Simulation summary

r2SCAN run on SbTe5 in P2/m, +3% biaxial strain in the (001) plane finished: cell volume per atom = 34.0 Å³ per atom
SevenNet-l3i5 (machine-learned potential) run on Cd5OS4 in I-4m2, No. 119 finished: bulk modulus B = 59 GPa
LDA run on B5Bi2As2Sb in R3m, No. 160 finished: me* = 0.30 m_e
r2SCAN run on Mg2S3O in P21, No. 4 finished: D_calc = 2.711 g cm⁻³, nearest-neighbor distance averaged over all atoms = 2.004 Å, a-axis lattice constant = 5.845 Å, cell length b = 5.754 Å, cell parameter along the c axis = 5.857 Å, lattice angle β of the conventional cell = 90.27 °
r2SCAN run on Ga4AsSb3 in Pmm2, No. 25, in the In4AsSb3 lattice finished: nearest-neighbor distance averaged over all atoms = 2.738 Å, average Ga-site bond length (4 nearest neighbors) = 2.793 Å
N12 run on Mg2HgZnTe4 in Pmm2, No. 25 finished: bulk modulus B = 38 GPa
r2SCAN run on K2CaCl4 in C2/m, +2% biaxial strain in the (010) plane, other dimensions held finished: ε(0) = 6.3
HSE06 run on Ru3AlNi2 in P3m1 finished: lowest q = 0 optical phonon frequency ν_opt (minus sign if imaginary) = 83.32 1/cm
r2SCAN run on Pb2Hg2SeTe3 in R-3m, No. 166, in the Pb2Sn2SeTe3 lattice finished: nearest-neighbor distance averaged over all atoms = 3.151 Å, average Hg-site bond length (6 nearest neighbors) = 3.090 Å
PBEsol run on Zr3Ti3Ge2Si in P-62m, No. 189 finished: DOS near EF (about ±0.4 eV) = 0.731 states/eV per atom, polycrystalline shear modulus in the Voigt-Reuss-Hill approximation = 85.12 GPa, E_Hill = 212.9 GPa, C11 = 257.9 GPa, C12 = 74.91 GPa, C13 = 106.0 GPa
WC run on NaTlSe2 in P-6m2, No. 187 finished: E_f = -0.58 eV atom⁻¹
r²SCAN+D3(BJ)-ATM run on yttrium hafnate (Y2Hf2O7) in C2/m, No. 12 finished: E_f = -3.77 eV atom⁻¹
PBEsol run on BaB2ZrS3O3 in P1 finished: E_f = -2.03 eV atom⁻¹
r2SCAN run on CsRb2TeF in P4/mmm, No. 123 finished: Debye temperature from elastic wave velocities = 167.1 K
PBEsol run on BaSrMg in Imma, No. 74 finished: cell volume per atom = 44.3 Å³ per atom
MACE-MPA-0 (machine-learned potential) run on LaIr3Pt2 in P6/mmm finished: lowest q = 0 optical phonon frequency ν_opt (minus sign if imaginary) = 59.77 1/cm
r²SCAN+SOC run on Au2AgZn in P4/mmm finished: E_f = -0.16 eV atom⁻¹
PBEsol run on RbLiCl2 in P4/nmm, No. 129 (remark: doubtful) finished: hole effective mass (harmonic mean over directions) = 1.018 m_e
r2SCAN run on VIr2Zn in P4/mmm, No. 123, at 8 gigapascals finished: a-axis lattice constant = 2.802 Å, cell parameter along the c axis = 6.757 Å, D_calc = 15.67 g cm⁻³, nearest-neighbor distance averaged over all atoms = 2.590 Å, min. Zn–1NN distance = 2.632 Å, longest Zn–neighbour distance in the first coordination sphere = 2.802 Å
PET-OMAD-S (machine-learned potential) run on MgBeSn2P4 in I-4, No. 82 finished: bulk modulus B = 66 GPa
BEEF-vdW run on Ba2RuRhGe2 in P-4m2 finished: lowest q = 0 optical phonon frequency ν_opt (minus sign if imaginary) = 68.29 1/cm
HSE06+D3(BJ) run on As2SSe2 in C2/m finished: bulk modulus B = 34 GPa
HSE06 run on Li2CrO2 in P-3m1 (remark: not the ground state) finished: magnetic moment per atom = 0.60 Bohr magnetons per atom
HSE06 run on LaHfPt2Ge2 in P-3m1 finished: lowest q = 0 optical phonon frequency ν_opt (minus sign if imaginary) = -68.76 1/cm